formula	space group	theory	result
γ-TiAl	P4/mmm	HISS	electronic density of states near the Fermi level (within about 0.2 eV) 0.493 states/eV per atom; ⟨v_F⟩ 5.982 10⁵ m/s
NbW	Fd-3m	DFT-LDA	lowest Γ-point phonon frequency excluding acoustic modes (imaginary reported as negative) 172.2 cm⁻¹